[PBEsol] SrLaO4 in C2/m: bulk modulus K = 76 GPa
[PET-OMAD-S (machine-learned potential)] ordered Hf₂.₅Ti₀.₅MoC₂N₂ in #5: bulk modulus K = 250 GPa
[PET-MAD-S 1.6 (machine-learned potential)] TiCu3AgAl in Amm2: bulk modulus K = 128 GPa
[PBEsol] SrHN in #107: bulk modulus K = 62 GPa
[PET-OMat-S (machine-learned potential)] MnMgCd₆S₄Se₄ in #10: bulk modulus K = 64 GPa
[PBEsol] Ru2Cu7Al3 in P3m1: bulk modulus K = 170 GPa
[PBEsol] SbGaO3 in Cm: bulk modulus K = 81 GPa
[PBEsol] ZrSc₃Mg₂ in #123: bulk modulus K = 56 GPa
[SevenNet-0 (machine-learned potential)] CrMo₂W in #123: bulk modulus K = 247 GPa
[MACE-MPA-0 (machine-learned potential)] WCrTa₂N₂ in #99: bulk modulus K = 294 GPa
[PET-OMat-S (machine-learned potential)] Ni₅As in #12: bulk modulus K = 176 GPa
[PBEsol] LaNa₃As₂ in #12: bulk modulus K = 41 GPa
[PBEsol] Ti2CrIr in P4/mmm: bulk modulus K = 220 GPa
[PET-OMAD-S (machine-learned potential)] Zr3Pt in Pm-3n: bulk modulus K = 129 GPa
[PET-OMat-S+D3(BJ) (machine-learned potential)] Ga₅AlN₅P in #1: bulk modulus K = 150 GPa
[r²SCAN] AuV in #11: bulk modulus K = 170 GPa
[MEAM (force field)] NiCo₂Fe in #99: bulk modulus K = 194 GPa
[MACE-MPA-0 (machine-learned potential)] lanthanum dititanate (La₂Ti₂O₇) in #12: bulk modulus K = 96 GPa
[SevenNet-l3i5 (machine-learned potential)] Y₃Si in #62: bulk modulus K = 57 GPa
[optPBE-vdW] VTiN₂ in #123: bulk modulus K = 289 GPa
[PBEsol] AgPdSrBa in #216: bulk modulus K = 37 GPa
[GAM] ordered Cd₀.₂₅Hg₀.₂₅Zn₀.₅Te₀.₅Se₀.₅ in #6: bulk modulus K = 34 GPa
[PBEsol] ZrMgLi₂S₄ in #10: bulk modulus K = 57 GPa
[PET-OMAD-S (machine-learned potential)] ZnPt₂SrGe in #119: bulk modulus K = 105 GPa